Ca4SbS2Cl (No. 139), lattice fixed to that of Ca4AsS2Cl by HSE06 => calculated min. direct gap 1.822 eV, G_Hill 35.40 GPa, aggregate Young's modulus Y (VRH) 88.56 GPa, c11 147.5 GPa, c12 23.00 GPa, c13 21.74 GPa
Cu3AgCd2Si2Se4Te4 (No. 5), lattice fixed to that of Cu3AgCd2Si2S4Te4 by r2SCAN => calculated min. direct gap 0.714 eV